First-principles data

formula  space group  theory  remark  result
Ag3TaS4  P-43m  an optimally tuned hybrid (PBE-based, with a spin-orbit correction)  -  calculated energy difference ΔEg between the smallest direct and fundamental band gaps using the optimally tuned (OT) hybrid 0.62 eV
SrY2O4  Pnma  an optimally tuned hybrid (PBE-based, with a spin-orbit correction)  -  calculated energy difference ΔEg between the smallest direct and fundamental band gaps using the optimally tuned (OT) hybrid 0.00 eV
chalcopyrite AgAlTe2  -  an optimally tuned hybrid (PBE-based, with a spin-orbit correction)  -  calculated energy difference ΔEg between the smallest direct and fundamental band gaps using the optimally tuned (OT) hybrid 0.00 eV
Cs2CaH4  I4/mmm  an optimally tuned hybrid (PBE-based, with a spin-orbit correction)  -  calculated energy difference ΔEg between the smallest direct and fundamental band gaps using the optimally tuned (OT) hybrid 0.03 eV
BeCdSi2As4  I-4  an optimally tuned hybrid (PBE-based, with a spin-orbit correction)  -  calculated energy difference ΔEg between the smallest direct and fundamental band gaps using the optimally tuned (OT) hybrid 0.04 eV
alpha-BaCu2S2  -  an optimally tuned hybrid (PBE-based, with a spin-orbit correction)  -  calculated energy difference ΔEg between the smallest direct and fundamental band gaps using the optimally tuned (OT) hybrid 0.00 eV
KCdAs  P4/nmm  an optimally tuned hybrid (PBE-based, with a spin-orbit correction)  -  calculated energy difference ΔEg between the smallest direct and fundamental band gaps using the optimally tuned (OT) hybrid 0.00 eV
La3BiO6  Cmcm  an optimally tuned hybrid (PBE-based, with a spin-orbit correction)  -  calculated energy difference ΔEg between the smallest direct and fundamental band gaps using the optimally tuned (OT) hybrid 0.00 eV
BaNd2S4  Pnma  an optimally tuned hybrid (PBE-based)  4f levels left out  calculated energy difference ΔEg between the smallest direct and fundamental band gaps using the optimally tuned (OT) hybrid 0.00 eV; tuned percentage of short-range HF exchange 32.2 %; second central moment of the Wannier function used in the tuning procedure 2.61 Å²
Cd2Zn2TeSe3  C2  an optimally tuned hybrid (PBE-based, with a spin-orbit correction)  -  calculated energy difference ΔEg between the smallest direct and fundamental band gaps using the optimally tuned (OT) hybrid 0.00 eV
TlGaSe2  I4/mcm  an optimally tuned hybrid (PBE-based, with a spin-orbit correction)  -  calculated energy difference ΔEg between the smallest direct and fundamental band gaps using the optimally tuned (OT) hybrid 0.00 eV
CuGaSeS  I212121  an optimally tuned hybrid (PBE-based, with a spin-orbit correction)  -  calculated energy difference ΔEg between the smallest direct and fundamental band gaps using the optimally tuned (OT) hybrid 0.00 eV
ordered Mg0.5Hg0.5Se  I-42d  an optimally tuned hybrid (PBE-based, with a spin-orbit correction)  -  calculated energy difference ΔEg between the smallest direct and fundamental band gaps using the optimally tuned (OT) hybrid 0.00 eV
thortveitite-type Mg2As2O7  -  an optimally tuned hybrid (PBE-based, with a spin-orbit correction)  -  calculated energy difference ΔEg between the smallest direct and fundamental band gaps using the optimally tuned (OT) hybrid 0.00 eV
HgBeTe2  I-42d  an optimally tuned hybrid (PBE-based, with a spin-orbit correction)  -  calculated energy difference ΔEg between the smallest direct and fundamental band gaps using the optimally tuned (OT) hybrid 0.00 eV
DyZnPO  R-3m  an optimally tuned hybrid (PBE-based)  4f levels left out  calculated energy difference ΔEg between the smallest direct and fundamental band gaps using the optimally tuned (OT) hybrid 0.07 eV; tuned percentage of short-range HF exchange 21.3 %; second central moment of the Wannier function used in the tuning procedure 3.79 Å²
CuMg2InTe4  I-42m  an optimally tuned hybrid (PBE-based, with a spin-orbit correction)  -  calculated energy difference ΔEg between the smallest direct and fundamental band gaps using the optimally tuned (OT) hybrid 0.00 eV
wurtzite ZnTe  -  an optimally tuned hybrid (PBE-based, with a spin-orbit correction)  -  calculated energy difference ΔEg between the smallest direct and fundamental band gaps using the optimally tuned (OT) hybrid 0.00 eV
LuCl3  P63/mmc  an optimally tuned hybrid (PBE-based, with a spin-orbit correction)  -  calculated energy difference ΔEg between the smallest direct and fundamental band gaps using the optimally tuned (OT) hybrid 0.00 eV
BaSrMgTeO6  F-43m  an optimally tuned hybrid (PBE-based, with a spin-orbit correction)  -  calculated energy difference ΔEg between the smallest direct and fundamental band gaps using the optimally tuned (OT) hybrid 0.00 eV
SrAlGeH  P3m1  an optimally tuned hybrid (PBE-based, with a spin-orbit correction)  -  calculated energy difference ΔEg between the smallest direct and fundamental band gaps using the optimally tuned (OT) hybrid 0.64 eV
MgB7  Imma  an optimally tuned hybrid (PBE-based)  -  calculated energy difference ΔEg between the smallest direct and fundamental band gaps using the optimally tuned (OT) hybrid 0.32 eV; tuned percentage of short-range HF exchange 20.3 %; second central moment of the Wannier function used in the tuning procedure 2.34 Å²
GaAl2N3  Cmc21  an optimally tuned hybrid (PBE-based, with a spin-orbit correction)  -  calculated energy difference ΔEg between the smallest direct and fundamental band gaps using the optimally tuned (OT) hybrid 0.00 eV
Ga2Si2O7  C2/c  an optimally tuned hybrid (PBE-based, with a spin-orbit correction)  -  calculated energy difference ΔEg between the smallest direct and fundamental band gaps using the optimally tuned (OT) hybrid 0.00 eV
scheelite-type CaMoO4  -  an optimally tuned hybrid (PBE-based, with a spin-orbit correction)  -  calculated energy difference ΔEg between the smallest direct and fundamental band gaps using the optimally tuned (OT) hybrid 0.00 eV
LaBO3  Pnma  an optimally tuned hybrid (PBE-based, with a spin-orbit correction)  -  calculated energy difference ΔEg between the smallest direct and fundamental band gaps using the optimally tuned (OT) hybrid 0.02 eV
ZnInAsTe  Pmm2  an optimally tuned hybrid (PBE-based, with a spin-orbit correction)  -  calculated energy difference ΔEg between the smallest direct and fundamental band gaps using the optimally tuned (OT) hybrid 0.00 eV
BiScSe3  P21/m  an optimally tuned hybrid (PBE-based, with a spin-orbit correction)  -  calculated energy difference ΔEg between the smallest direct and fundamental band gaps using the optimally tuned (OT) hybrid 0.33 eV
NaInS2  R-3m  an optimally tuned hybrid (PBE-based, with a spin-orbit correction)  -  calculated energy difference ΔEg between the smallest direct and fundamental band gaps using the optimally tuned (OT) hybrid 0.24 eV
chalcopyrite MgSiAs2  I-42d  an optimally tuned hybrid (PBE-based, with a spin-orbit correction)  -  calculated energy difference ΔEg between the smallest direct and fundamental band gaps using the optimally tuned (OT) hybrid 0.00 eV
CuTaO3  C2/m  an optimally tuned hybrid (PBE-based, with a spin-orbit correction)  -  calculated energy difference ΔEg between the smallest direct and fundamental band gaps using the optimally tuned (OT) hybrid 0.04 eV
stannite CuZn2InS4  I-42m  an optimally tuned hybrid (PBE-based, with a spin-orbit correction)  -  calculated energy difference ΔEg between the smallest direct and fundamental band gaps using the optimally tuned (OT) hybrid 0.00 eV